DFT results

According to HSE06+D3, a two-dimensional structure of monoclinic ordered PtS1.5Se0.5 (space group No. 12) (2L) has an ionization potential of 6.3 eV. At the r2SCAN+SOC level, a (001)-oriented monoclinic Ca2BiF surface (space group No. 14) (13.8 Å slab) shows a CBM depth below vacuum of 2.0 eV. According to DFT (r2SCAN), monoclinic ordered In0.1Ga0.1Al0.8As0.8Sb0.2 (space group No. 5) has a ΔH_f of -0.5 eV atom⁻¹. At the DFT-PBEsol level, Au substituting for Ge in HfGeO4 (space group I41/a) (1 in 4) (remark: doubtful) shows a computed widest DOS gap near the Fermi level E_F of 1.665 eV. According to SevenNet-0 (machine-learned potential), a substitutional N impurity at the Se site (next to 1 Sn and 2 V) in monoclinic VSnS2Se2 (space group No. 8) (1-in-12 replacement) (remark: doubtful: it includes the strain energy of another functional's geometry) has a substitution energy E_sub of 1.0 eV. According to r2SCAN+rVV10, a (100)-oriented orthorhombic InPd4Sb3 surface (space group No. 44) (8.1 Å slab) has a density of states N(E) averaged over approximately E_F ± 0.2 eV of 0.555 states/eV per atom. At the SOGGA level, a two-dimensional structure of monoclinic ZrSnS2Te2 (space group No. 6) (2L) shows a density of states N(E) averaged over approximately E_F ± 0.2 eV of 0.257 states/eV per atom. At the DFT-PBEsol level, CaRu4Ge6 (space group I-42m) shows a bulk modulus of 147 GPa. At the DFT-PBEsol level, a neutral Hf monovacancy in hexagonal Hf2CSi (space group No. 194) (32 atoms/cell) shows an average outward breathing displacement of the defect's nearest neighbours of 0.096 Å and a maximum displacement of a host atom from its unrelaxed position of 0.198 Å. At the DFT (LDA) level, a substitutional Zn impurity at the Al site in hexagonal Ni2Cu3Al3 (space group No. 189) (1-in-9 replacement) (remark: doubtful: it includes the strain energy of another functional's geometry) shows a substitution energy E_sub of 0.7 eV. According to HISS, a (110)-oriented cubic NbFe2In surface (space group No. 225) (4.3 Å slab) (remark: doubtful: this k-mesh is coarse for a metal) has a work function φ of 4.5 eV. According to optB88-vdW, a substitutional Br impurity at the I site (site 1 of 2) in rhombohedral NaIn2BiI6 (space group No. 146) (doped with 4.17% bromine) has a computed widest DOS gap near the Fermi level E_F of 1.922 eV and a computed highest occupied to lowest unoccupied eigenvalue gap of 1.922 eV. At the hybrid DFT (HSE06) level, α-RbN3 shows a V/N of 19 Å³/atom. According to DFT-PBEsol, the (100) surface of Sr4SbTe2Cl (space group I4/mmm) (9.8 Å film) has an ionization potential of 3.6 eV. According to PBEsol+DMFT, Ta4VCrC4 (space group R-3m) has a largest long-lived d-shell local moment in the paramagnetic state of 1.397 μB and a largest equal-time local magnetic moment of any d shell of 2.272 μB. At the hybrid DFT (HSE06) level, a substitutional Bi impurity at the Si site in β-cristobalite SiO2 (space group No. 122) (doped with 12.5% bismuth) shows an a of 5.054 Å, a lattice constant c of 7.645 Å, an average bond length at the dopant site (4 nearest neighbors) of 2.065 Å and a change in cell volume per atom of 5.897 %. According to DFT-PBEsol, RhPt4 (space group I4/m) has a frequency of the lowest Γ-point optical mode (negative values denote imaginary frequencies) of 101.9 cm-1. At the OFR2 level, a neutral As-on-S antisite in rhombohedral As2SSe2 (space group No. 166) (35 atoms/cell) shows a computed highest occupied to lowest unoccupied eigenvalue gap of 0.000 eV. At the r2SCAN+SOC level, tetragonal Y2ScGa9 (space group No. 123) shows a density of states N(E) averaged over approximately E_F ± 0.4 eV of 0.362 states/eV per atom. According to DFT-PBEsol, a neutral Au-on-Ga antisite in orthorhombic Sr2Au3Ga (space group No. 25) (24-atom supercell, elemental reference states) has an E_form of 0.0 eV. According to DFT (r2SCAN), a substitutional vanadium impurity at the Nb site (site 2 of 2) in orthorhombic NbIr (space group No. 51) (1-in-12 replacement) has a density of states N(E) averaged over approximately E_F ± 0.4 eV of 0.833 states/eV per atom. According to hybrid DFT (HSE06), the (010) surface of Ag2HgGeSeTe3 (space group Cm) (8.9 Å film) has a computed energy gap of 1.6 eV. At the DFT (r2SCAN) level, a substitutional Ag impurity at the Ru site in tetragonal SrRuIrSi2 (space group No. 119) (1-in-5 replacement) shows an a of 4.165 Å, a lattice constant c of 10.47 Å, an average bond length at the dopant site (4 nearest neighbors) of 2.539 Å and a change in cell volume per atom of 0.404 %. At the PET-OMAD-S (machine-learned potential) level, a neutral S monovacancy in monoclinic Y4PtSe2S (space group No. 10) (32-atom supercell, elemental reference states) shows an E_form of 4.5 eV.